At the r2SCAN+rVV10 level, the reaction SiH2Cl* → SiH2* + Cl* (decomposition of an adsorbed fragment; the group's Cl moves to a surface Si atom that is three or more bonds from its site, and its Si atom bonds to a surface Si atom that is two bonds from its site) at the two atoms of one dimer (Si-SiH2Cl and Si-Cl) on otherwise clean Si(001)-2×1, with one Ge atom just under the site (2.36 nm² cell) (remark: a state with two lone dangling bonds may have a lower, spin-polarized form) shows a zero-point vibrational energy (ZPVE) correction to the reaction energy of 0.00 eV.
At the PBEsol on HSE06 geometries level, interstitial C in β-Ga2O3 (C2/m) (charge +3, spin 1/2, about Cs symmetry) (remark: this charge is never the stable one) shows a summed spin population Σρ(C) of 0.48 electrons, a summed spin population Σρ(Ga) of 0.13 electrons and a summed spin population Σρ(O) of 0.40 electrons.
At the r2SCAN on r2SCAN+rVV10 geometries level, an O atom (in C5O5W; bonded to C; O-C 1.13 Å) of reacted W(CO)6 (split into C5O5W (on Mo and O) and CO (on Mo)) on Mo(110) surface with a 1/2 ML (2×1) oxygen overlayer in threefold sites (θ = 0.89 nm⁻²) (remark: other products may be lower) shows an O Bader charge (ground state) of -1.11 e, a final-state Bader charge of O, including the core-hole charge of -0.72 e and a change in adsorbate Bader electron population from the ground state to the core-hole state (overestimates electron transfer) of 0.85.
According to r2SCAN with a full core hole, an O atom (neighbours Zn at 1.94 Å (which has 4 O), Zn at 2.05 Å (4 O), In at 2.15 Å (6 O), In at 2.21 Å (5 O)) in amorphous multicomponent oxide with In, Ga and Zn cations in a mole ratio of 2:1:2 (quenched, defect-free, sample ID 4, 1 eV broadening applied, energy calibrant: measured ZnO peak) (remark: not checked against measurements; a learned potential made the glass) has an O K-edge σ_abs at peak 1 of 2 of 0.81 Mb and a σ_abs at O K-edge peak 2 of 2 of 1.09 Mb.
At the r2SCAN+rVV10 level, 2D MoS2 (one monolayer thick) after swapping 8.6 S atoms per square nanometre for F (1.40 nm² slab cell) (remark: a rebuilt layer, which a real surface needn't reach) shows a change in vacuum level on surface modification, aligned to the potential in the slab interior of -0.27 eV.
At the r2SCAN meta-GGA level, an oxygen dopant on a phosphorus site in zinc-blende BP (F-43m) (charge state q = 0, spin S = 1/2) shows an O–B distance to the 3 nearest B neighbors of 1.64 Å, a stretching force constant between oxygen and each of its 3 nearest boron atoms of 1.5 eV/Å², a 4th shortest O–B interatomic distance of 2.69 Å and a bond-stretching force constant k between O and its 4th closest B atom of 0.8 eV/Å².
At the B2GP-PLYP-D3(BJ)//ωB97X-D3(BJ) level, dissociative ionization of gaseous Fe(CO)3(PH3) by electron impact to give Fe(CO)2(PH3) + CO⁺ + 2 e⁻ (remark: not checked against measurements; the double hybrid and the other functionals disagree; a ground state's spin is unsure; spin-contaminated; an electronic state is unsure) shows a thermodynamic threshold (T = 0 K) of 16.31 eV.
According to HSE06 hybrid DFT, an iridium dopant on an indium site in ZB InAs (remark: spin-orbit coupling matters here, and is left out; a less sure level; less sure for a partly filled d or f shell; this method missed its lab check) has a (+/0) CTL above the VBM of 0.42 eV and a donor ionization energy (+/0) of 0.00 eV.
According to RPBE on rescaled r2SCAN geometries, an isolated 1.17 nm thick (11-20) slab of hexagonal WC (P-6m2) (8-atomic-layer film with current flowing along [0001] at 300 K) (remark: not checked against measurements; functionals differ widely on its moments) has a conductance per unit width in the ballistic limit (Fermi energy shifted by -0.2 eV) of 5.54 G₀/nm, a conductance per unit width in the ballistic limit (Fermi energy shifted by -0.1 eV) of 6.17 G₀/nm, a conductance per unit width in the ballistic limit (Fermi energy shifted by +0.1 eV) of 8.35 G₀/nm and a conductance per unit width in the ballistic limit (Fermi energy shifted by +0.2 eV) of 8.86 G₀/nm.
According to PBEsol (partly with r2SCAN force constants) + T-matrix and Boltzmann transport, a hydrogen dopant on an arsenic site in zinc-blende GaAs (charge state +2, off-center H, free-carrier scattering neglected, defect concentration 1×10²⁰ cm⁻³) (remark: the same calculation in r2SCAN missed its lab check on dopants that give free carriers; the defect's scattering is probably a little low; rough, as an atom is too loosely held to be harmonic) has a κL (300 K, boundary MFP 20 nm) of 3.88 W/m·K, a κL (300 K, boundary MFP 100 nm) of 5.76 W/m·K and a κL (300 K, boundary MFP 1000 nm) of 7.49 W/m·K.
According to PBEsol on HSE06 geometries, the complex formed by a boron dopant on a silicon site and a carbon dopant on an oxygen site in α-quartz SiO2 (charge -1, spin 1, about C1 symmetry, nucleus: O with 2 Si at 1.60 to 1.63 Å, 2.78 Å from the atom with the most spin) has an isotropic part of the ¹⁷O hyperfine tensor of -13.9 MHz, a uniaxial hyperfine constant b of the oxygen-17 nucleus (A∥ = a + 2b) of -2.01 MHz, a CQ(¹⁷O) of -4.99 MHz and a spin-up minus spin-down electron count in the atom's Voronoi cell of 0.036 electrons.
According to r2SCAN meta-GGA, hydrogen hopping between interstitial positions in orthorhombic TiSi (Pnma) (highest-lying saddle-point configuration for hydrogen migration in the [010] direction, with 1 Si and 2 Ti beside the migrating atom) (remark: rough, from a coarse k-mesh) has a defect relaxation volume of 2.7 Å³.
At the HSE06 hybrid DFT level, substitutional gold in diamond cubic Si (Fd-3m) (charge +1, spin 1, about Cs symmetry, nucleus: Si with 4 Si at 2.35 to 2.36 Å, 5.95 Å from the atom with the most spin, mean of 2 alike) (remark: the ground state is unsure) shows a spin-up minus spin-down electron count in the atom's Voronoi cell of 0.030 electrons, a l = 0 projected spin population in the atom's PAW sphere of 0.002 electrons, a p contribution to the site's PAW-sphere spin magnetisation of 0.013 electrons and a Nd↑ − Nd↓ in the atom's PAW sphere of 0.001 electrons.
At the scalar-relativistic r2SCAN level, a neutral P atom interacting with a neutral Kr atom in vacuum (lowest electronic state found, unrestricted calculation) shows a net number of unpaired spins at a separation of 0.5 Å of 3, a net number of unpaired spins at a separation of 0.6 Å of 3, a net number of unpaired spins at a separation of 0.7 Å of 3, a net number of unpaired spins at a separation of 0.8 Å of 3, a net number of unpaired spins at a separation of 0.9 Å of 3 and a net number of unpaired spins at a separation of 1 Å of 1.
According to r2SCAN+rVV10, a hydrogen dopant on a nitrogen site in hexagonal BN has a H–B nearest-neighbour bond length for charge +2 of 1.43 Å, a H off-site displacement, q = +2 of 0.24 Å, a H–B nearest-neighbour bond length for charge 0 of 1.19 Å, a H off-site displacement, q = 0 of 1.46 Å, a H–B nearest-neighbour bond length for charge -1 of 1.18 Å and a H off-site displacement, q = -1 of 1.54 Å.
According to transition-state theory on rev-vdW-DF2//r2SCAN+rVV10, the reaction MoO2Cl2 → MoOCl2* + O* at a full inhibitor layer of acetylacetone (enol) (bound by Hacac → C5H7O2* + ½ H2; 2.7 per nm²) on pristine Co(0001) (A = 1.47 nm², P = 10 Pa) (remark: not checked against measurements; from a constrained structure, not a true saddle; the adsorbed precursor is ionized, so this holds only at about one per cell; the inhibitors move aside, over an unknown barrier; the top may be a constrained point on the way into the layer; with estimated vibrations) has an Arrhenius activation energy for reaction from the adsorbed state (400 °C) of 0.94 eV, a log10 of the rate constant from the adsorbed state in s⁻¹ at 400 °C of 5.8 and a log10(forward TOF / s⁻¹) at 400 °C, without the back reaction of -4.3.
According to r2SCAN+rVV10//rev-vdW-DF2, WH2Cp2 adsorbed on W(110) (remark: the same calculation in rev-vdW-DF2 missed its lab check; some starts fell apart, so it may be short-lived) has an adsorption energy ΔE_ads (exothermic negative) of -5.53 eV and a formation energy w.r.t. W(s) + CH4(g) + H2(g) of 8.08 eV.
According to r2SCAN meta-GGA, an O atom (neighbours Ga at 1.81 Å (which has 5 O), In at 2.06 Å (5 O), In at 2.10 Å (5 O); 2.47 Å from the defect) at interstitial H (charge -1; as H on metal; nearest metals Ga at 1.7 Å, In at 2.0 Å, Ga at 3.3 Å, In at 3.3 Å and In at 3.4 Å) in amorphous In-Ga oxide (In:Ga = 1:1) (remark: not checked against measurements; a learned potential made the glass; usually not the lowest form at this charge; without the cell's charged background, about 0.2 eV higher per unit of positive charge; with the core hole its sign may differ) has an initial-state O 1s core-level binding energy shift relative to the O average in the defect-free film of -0.78 eV and an initial-state O 1s core-level binding energy shift relative to the same atom in the defect-free structure of -0.61 eV.
At the HSE06 hybrid DFT level, a near-interface C dangling bond (three C–Si back bonds) in polar-face 4H-SiC/SiO2 after Cl addition (at a depth of 0.9 Å in 4H-SiC, measured from interface 2 between its C face (000-1) and SiO2) (remark: one site in one model; the site was built around H, so may be tight; a lower structure may be missing; not checked against measurements) shows a passivation reaction energy referenced to Cl2 molecules, with the Fermi level at midgap of 4H-SiC (negative = exothermic) of -0.96 eV and a passivation reaction energy (negative if exothermic) from HCl, releasing 1/2 H2 (Fermi level at mid-gap of 4H-SiC) of 0.02 eV.
According to PBEsol on r2SCAN+rVV10 geometries, a free-standing (112) film of 8 cation layers cut from tetragonal (P42/nmc) ZrO2 (indexed on a 3.6 × 3.6 × 5.2 Å cell, bare) (remark: not checked against measurements; it may have no barrier to the lower form; only metastable) has a surface formation energy (mean of both faces) of 1.59 J m-2, a relative energy ΔE referenced to monoclinic P21/c bulk of 537.5 meV per cation and an abs. face-to-face vacuum-level offset of 0.02 eV.
According to a mean-field microkinetic model on r2SCAN+rVV10//rev-vdW-DF2 (worse than guessing on published processes), thermal ALD of CoSi2 on Si-terminated CoSi2(111) using Co2(CO)8 and then Si3H8 (doses: 10 Pa for 2 s then 100 Pa for 10 s, with 5 s purges) (remark: this model missed its lab check; growth from the precursor alone may be false; the model has no sink for the precursor's carbon, so any that stays limits growth; no growth of CoSi2, with solid SiC favoured; that may be false, as this functional puts deposition too far uphill) has a net growth per cycle (GPC) of Co at 100 °C of 0.00 atoms/nm², a net growth per cycle (GPC) of Si at 100 °C of 0.00 atoms/nm², a net growth per cycle (GPC) of Co at 200 °C of 0.00 atoms/nm², a net growth per cycle (GPC) of Si at 200 °C of 0.00 atoms/nm², a net growth per cycle (GPC) of Co at 300 °C of 0.12 atoms/nm² and a net growth per cycle (GPC) of Si at 300 °C of 0.23 atoms/nm².
According to optB88-vdW//r2SCAN+rVV10, the reaction [Cl]* + Ru(EtCp)2 → EtCp* + [Cl]Ru(EtCp) (Ru(EtCp)2 = bis(ethylcyclopentadienyl)ruthenium) at a full inhibitor layer of dichlorodimethylsilane (bound by SiMe2Cl2 → SiC2H6Cl* + Cl*; 1.7 per nm²) on TiN (100), bare (in-plane cell area 1.78 nm²) (remark: not checked against measurements) has an E(separated products) − E(separated reactants) of 2.90 eV.
According to r2SCAN ΔSCF on r2SCAN+rVV10 geometries, an O atom (in C5H7O2; bonded to C, and to Ru of the surface; O-C 1.31 Å, O-surface Ru 2.03 Å) of the adsorbed product of the step Cu(acac)2 → Cu(acac)* + acac* on bare Ru(0001) surface (θ = 0.99 nm⁻²) (remark: its lab check passed, but had no case like this; the product may have lower forms) has an EB(O 1s) (EF = 0, calibrated to one experimental line) of 530.54 eV.
At the HSE06 ΔSCF level, an Al atom (bonded to 4 O at 1.77 to 1.85 Å; 3.9 Å into the amorphous Al2O3 from the interface) in a stack of non-crystalline Al2O3 on the (-201) plane of beta-phase Ga2O3 (remark: atoms' shifts narrowly missed their lab check; one small model of the interface; the glass has partly ordered; the frozen core made Al's shifts 12% off in test molecules) shows an Al 2p core-electron binding energy shift (ΔCEBE), with the a-Al2O3 interior average set to zero of 0.25 eV.